First-principles data

the reaction cyclo[C(CHCH3)CHCHCHCHCH]* → cyclo[C(CHCH2)CHCHCHCHCH]* + H* on Mo(110) was studied in harmonic transition-state theory on r2SCAN+rVV10//rev-vdW-DF2 (remark: the same calculation in rev-vdW-DF2 missed its lab check on barriers), where its log10 of the rate constant of the forward reaction in s⁻¹ at 200 °C equals 10.3, its log10 of the rate constant of the forward reaction in s⁻¹ at 300 °C equals 10.8, its log10 of the rate constant of the forward reaction in s⁻¹ at 400 °C equals 11.1 and its log10 of the reverse rate coefficient in s⁻¹ per surface site at 300 °C, for unit coverages of the reacting species equals 3.5. the reaction Ru(EtCp)* + O* → Ru* + cyclo[C(CH2CH3)CHCH(O)CHCH]* on Ru(10-11) was studied in harmonic transition-state theory on RPBE//rev-vdW-DF2 (remark: the path may rise further; only an estimate, as no saddle converged), where its log10 of the forward rate coefficient in s⁻¹ per surface site at 200 °C, for unit coverages of the reactants equals -14.6, its log10 of the forward rate coefficient in s⁻¹ per surface site at 300 °C, for unit coverages of the reactants equals -10.1, its log10 of the forward rate coefficient in s⁻¹ per surface site at 400 °C, for unit coverages of the reactants equals -6.9 and its log10 of the reverse rate coefficient in s⁻¹ per surface site at 300 °C, for unit coverages of the reacting species equals 6.2. Within harmonic transition-state theory on rev-vdW-DF2, the Cl-transfer step from adsorbed SiHCl to the Rh(111) surface, SiHCl* → SiH* + Cl* (remark: this method missed its lab check on barriers) is found to have a log10 of the rate constant of the forward reaction in s⁻¹ at 200 °C of 11.8, a log10 of the rate constant of the forward reaction in s⁻¹ at 300 °C of 11.9, a log10 of the rate constant of the forward reaction in s⁻¹ at 400 °C of 12.1 and a log10 of the reverse rate coefficient in s⁻¹ per surface site at 300 °C, for unit coverages of the reacting species of 8.0.